Simulation summary

Calculations on an O atom (bonded to 2 In and 1 Zn at 1.90 to 2.12 Å) in low-density amorphous InGaZnO$_4$ (5.24 g/cm³) (quenched sample no. 2, free of defects) with r2SCAN with semicore states (remark: such values missed their lab check; a learned potential made the glass) yield a NQCC C_Q for ¹⁷O of 4.07 MHz.
Calculations on an O atom (bonded to 4 In at 2.15 to 2.24 Å) in amorphous In-Ga-O with In:Ga = 1:1 (quenched sample no. 4, free of defects) with r2SCAN with semicore states (remark: such values missed their lab check; a learned potential made the glass) yield a NQCC C_Q for ¹⁷O of 2.70 MHz.
Calculations on an O atom (bonded to 4 In at 2.15 to 2.27 Å) in amorphous indium gallium zinc oxide with an atomic ratio of In:Ga:Zn = 2:1:1 (quenched sample no. 3, free of defects) with DFT-r2SCAN (remark: such values missed their lab check; a learned potential made the glass; the sign means little, as η is near 1) yield a NQCC C_Q for ¹⁷O of 1.74 MHz and an asymmetry parameter η of the electric field gradient tensor of 0.96.
Calculations on an O atom (bonded to 4 In; 3.49 Å from the defect) at an O vacancy (charge +2; the missing O was bonded to 3 In and 1 Zn; nearest metals In at 2.4 Å, In at 2.5 Å, Zn at 2.7 Å, In at 2.9 Å and Zn at 3.1 Å) in amorphous indium gallium zinc oxide with an atomic ratio of In:Ga:Zn = 5:1:6 with LAK on r2SCAN geometries (remark: such values missed their lab check; a learned potential made the glass) yield a NQCC C_Q for ¹⁷O of 2.21 MHz.
With DFT-r2SCAN, we obtain for an O atom (bonded to 2 Ga and 1 Zn; 2.97 Å from the defect) at interstitial H (charge +1; as a hydroxyl; nearest metals Ga at 2.5 Å, Ga at 2.5 Å, Zn at 2.6 Å, Zn at 2.9 Å and Ga at 3.1 Å) in amorphous Ga-Zn-O with Ga:Zn = 5:1 (remark: such values missed their lab check; a learned potential made the glass) a NQCC C_Q for ¹⁷O of 4.65 MHz and an asymmetry parameter η of the electric field gradient tensor of 0.59.
Calculations on an O atom (bonded to 1 In, 1 Ga and 2 Zn; 3.15 Å from the defect) at interstitial H (charge -1; as H on metal; nearest metals Zn at 1.7 Å, Zn at 1.7 Å, Zn at 2.7 Å, In at 2.9 Å and Zn at 3.0 Å) in amorphous indium gallium zinc oxide with an atomic ratio of In:Ga:Zn = 1:1:2 with HSE06 on r2SCAN geometries (remark: such values missed their lab check; a learned potential made the glass; usually not the lowest form at this charge) yield a NQCC C_Q for ¹⁷O of -4.39 MHz.
With LAK on r2SCAN geometries, we obtain for an O atom (bonded to 1 In, 1 Ga and 1 Zn at 1.84 to 2.20 Å) in amorphous indium gallium zinc oxide with an atomic ratio of In:Ga:Zn = 4:2:3 (quenched sample no. 1, free of defects) (remark: such values missed their lab check; a learned potential made the glass) a NQCC C_Q for ¹⁷O of 4.72 MHz.
Calculations on an O atom (bonded to 4 In; 3.67 Å from the defect) at interstitial H (charge -1; as a hydroxyl; nearest metals In at 2.7 Å, In at 2.9 Å, In at 2.9 Å, In at 3.0 Å and In at 3.2 Å) in In$_2$O$_3$ in the amorphous phase with LAK on r2SCAN geometries (remark: such values missed their lab check; a learned potential made the glass; the structure isn't a minimum in HSE06; it may ionize in a larger cell; metals trap two of the electrons, and in HSE06 such forms are almost never as stable as charge +1; includes a lasting rearrangement of the glass) yield a NQCC C_Q for ¹⁷O of -1.50 MHz.
With LAK on r2SCAN geometries, we obtain for an O atom (bonded to 3 Ga; 2.57 Å from the defect) at interstitial H (charge +1; as a hydroxyl; nearest metals Ga at 2.4 Å, Ga at 2.5 Å, Ga at 2.6 Å, Ga at 2.6 Å and Ga at 2.7 Å) in Ga$_2$O$_3$ in the amorphous phase (remark: such values missed their lab check; a learned potential made the glass) a NQCC C_Q for ¹⁷O of 6.30 MHz.
Calculations on an O atom (bonded to 1 In and 3 Zn at 1.96 to 2.10 Å) in amorphous indium gallium zinc oxide with an atomic ratio of In:Ga:Zn = 1:1:4 (quenched sample no. 3, free of defects) with LAK on r2SCAN geometries (remark: such values missed their lab check; a learned potential made the glass) yield a NQCC C_Q for ¹⁷O of -3.14 MHz.
With HSE06 on r2SCAN geometries, we obtain for an O atom (bonded to 3 In; 3.36 Å from the defect) at interstitial H (charge +1; as a hydroxyl; nearest metals In at 2.5 Å, In at 2.7 Å, Zn at 2.8 Å, In at 2.9 Å and In at 3.0 Å) in amorphous In-Ga-Zn oxide (In:Ga:Zn = 5:1:3) (remark: such values missed their lab check; a learned potential made the glass) a NQCC C_Q for ¹⁷O of 6.44 MHz.
With HSE06 on r2SCAN geometries, we obtain for an O atom (bonded to 4 In; 2.58 Å from the defect) at an O vacancy holding one H (charge -1; as H on metal; the missing O was bonded to 2 In and 1 Ga; nearest metals In at 2.0 Å, In at 2.0 Å, In at 3.4 Å, In at 3.4 Å and In at 3.5 Å) in amorphous In-Ga-O with In:Ga = 3:1 (remark: such values missed their lab check; a learned potential made the glass; metals trap two of the electrons, and in HSE06 such forms are almost never as stable as charge +1) a NQCC C_Q for ¹⁷O of -2.04 MHz.
Calculations on an O atom (bonded to 3 In and 1 Ga; 3.18 Å from the defect) at interstitial H (charge -1; as H on metal; nearest metals In at 1.9 Å, In at 2.1 Å, In at 2.9 Å, In at 3.0 Å and Zn at 3.4 Å) in amorphous indium gallium zinc oxide with an atomic ratio of In:Ga:Zn = 4:1:1 with LAK on r2SCAN geometries (remark: such values missed their lab check; a learned potential made the glass; usually not the lowest form at this charge) yield a NQCC C_Q for ¹⁷O of 1.60 MHz.
Calculations on an O atom (bonded to 2 In and 1 Ga at 1.78 to 2.17 Å) in amorphous indium gallium zinc oxide with an atomic ratio of In:Ga:Zn = 2:2:1 (quenched sample no. 7, free of defects) with DFT-r2SCAN (remark: such values missed their lab check; a learned potential made the glass) yield a NQCC C_Q for ¹⁷O of 4.69 MHz and an asymmetry parameter η of the electric field gradient tensor of 0.66.
Calculations on an O atom (bonded to 3 In and 1 Ga at 1.89 to 2.29 Å) in amorphous In-Ga-Zn oxide (In:Ga:Zn = 10:1:1) (defect-free, quenched sample 2) with DFT-r2SCAN (remark: such values missed their lab check; a learned potential made the glass) yield a NQCC C_Q for ¹⁷O of -2.03 MHz and an asymmetry parameter η of the electric field gradient tensor of 0.51.
With LAK on r2SCAN geometries, we obtain for an O atom (bonded to 1 In and 2 Ga at 1.81 to 2.21 Å) in amorphous In-Ga-O with In:Ga = 1:2 (quenched sample no. 2, free of defects) (remark: such values missed their lab check; a learned potential made the glass; the sign means little, as η is near 1) a NQCC C_Q for ¹⁷O of -4.37 MHz.
With LAK on r2SCAN geometries, we obtain for an O atom (bonded to 1 In and 3 Zn; 3.27 Å from the defect) at an O vacancy holding one H (charge +1; as H on metal; the missing O was bonded to 4 In; nearest metals In at 2.1 Å, In at 2.2 Å, In at 2.2 Å, In at 2.4 Å and Zn at 3.5 Å) in amorphous In-Zn oxide (In:Zn = 1:1) (remark: such values missed their lab check; a learned potential made the glass) a NQCC C_Q for ¹⁷O of -3.61 MHz.
With LAK on r2SCAN geometries, we obtain for an O atom (bonded to 2 In and 1 Ga; 2.73 Å from the defect) at an O vacancy holding one H (charge +1; as H on metal; the missing O was bonded to 1 In and 2 Ga; nearest metals Ga at 2.1 Å, Ga at 2.5 Å, In at 3.1 Å, Ga at 3.2 Å and Ga at 3.6 Å) in amorphous In-Ga-O with In:Ga = 2:1 (remark: such values missed their lab check; a learned potential made the glass) a NQCC C_Q for ¹⁷O of 4.69 MHz.